Calculated properties

We ran RPBE//r²SCAN+rVV10 on the reaction O-H* + SiH3(NiPr2) → O-SiH3* + HNiPr2 (first ligand exchange) on dried amorphous SiO2, with strained, exposed Si and 1.4 free OH per nm² (periodic cell with a 1.45 nm² cross section) (remark: not checked against measurements; a more strongly bound state lies off this path; may bind too strongly, as part of the slab is held; one patch of a glass that a learned potential made; the gas binds more strongly elsewhere, from where a barrier would be higher) and found that its reactant E_ad (negative for exothermic adsorption) is 0.52 eV.